First-principles data

crystal	method	remark	result
gas-phase reaction Ge(nPr)4 → GeH(nPr)3 + propene	ωB97M(2)//PBE0-D3(BJ)	not checked against measurements	activation enthalpy at 298 K (one step) 362.4 kJ/mol
the gas-phase reaction AlMe2(NEt2) → AlHMe2 + EtN=CHMe	ωB97M-V//PBE0-D3(BJ) in PySCF	not checked against measurements; the saddle lies below the separated products	activation enthalpy at 298 K (one step) 140.9 kJ/mol
vapor-phase ligand metathesis of NbBr5 with SiH2Cl2 giving NbBr4Cl and SiH2BrCl	ωB97M-V//ωB97X-D3(BJ)	not checked against measurements	activation enthalpy at 298 K (from separated reactants, singlet path) 68.1 kJ/mol
gas-phase reaction Sb(OiPr)3 + NH3 → Sb(NH2)(OiPr)2 + iPrOH	CCSD(T)//PBE0-D3(BJ)	not checked against measurements; the barrier from the reactants' complex may be much higher	activation enthalpy at 298 K (one step, from separated reactants) 60.8 kJ/mol
gas-phase reaction GaMe2(OEt) → GaMe2(OH) + C2H4	ωB97M-V//PBE0-D3(BJ)	not checked against measurements	activation enthalpy at 298 K (one step) 260.6 kJ/mol; Gibbs energy of activation at 298 K and 1 bar (one step) 258 kJ/mol; Gibbs energy of activation at 500 K and 1 bar (one step) 256 kJ/mol; Gibbs energy of activation at 700 K and 1 bar (one step) 254 kJ/mol
vapor-phase ligand metathesis of In(CH3)3 with SiCl4 giving In(CH3)2Cl and SiCl3CH3	PBE0-D3(BJ)//ωB97X-D3(BJ)	not checked against measurements	activation enthalpy at 298 K (from separated reactants, singlet path) 88.2 kJ/mol
the gas-phase reaction Ti(OEt)4 + H2 → TiH(OEt)3 + EtOH	ωB97M-V//PBE0-D3(BJ)	not checked against measurements	activation enthalpy at 298 K (one step, from separated reactants) 138.2 kJ/mol; Gibbs energy of activation at 298 K and 1 bar (one step, from separated reactants) 179 kJ/mol; Gibbs energy of activation at 500 K and 1 bar (one step, from separated reactants) 205 kJ/mol; Gibbs energy of activation at 700 K and 1 bar (one step, from separated reactants) 232 kJ/mol
the gas-phase silylation SiH3N(CH3)2 + Si2H6 → CH3N(CH3)SiH2SiH3 + SiH4	ωB97M-V//ωB97X-D3(BJ)	not checked against measurements	activation enthalpy at 298 K (from separated reactants, singlet path) 221.2 kJ/mol
gas-phase reaction AlI3 + H2O → AlI2(OH) + HI	PBE0-D3(BJ)	not checked against measurements; the saddle lies below the separated products; the reactants first form a complex; the barrier from the reactants' complex may be much higher	activation enthalpy at 298 K (one step, from separated reactants) -6.4 kJ/mol; activation entropy at 298 K and 1 bar (one step, from separated reactants) -129 J/(mol K)
insertion SiCl4(g) + SiF2(g) → SiCl3SiClF2(g)	CCSD(T)//ωB97X-D3(BJ)	the same calculation in ωB97M-V missed its lab check on activation energies	activation enthalpy at 298 K (from separated reactants, singlet path) 79.0 kJ/mol
gas-phase reaction NbEt5 → NbHEt4 + C2H4	ωB97M(2)//ωB97M-V	not checked against measurements; the saddle lies below the separated products	activation enthalpy at 298 K (one step) 100.1 kJ/mol
gas-phase protolysis SiH3N(CH3)2 + HCOOH → SiH2(N(CH3)2)(OCHO) + H2	ωB97M-V//ωB97X-D3(BJ)	this method missed its lab check on activation energies	activation enthalpy at 298 K (from separated reactants, singlet path) 82.7 kJ/mol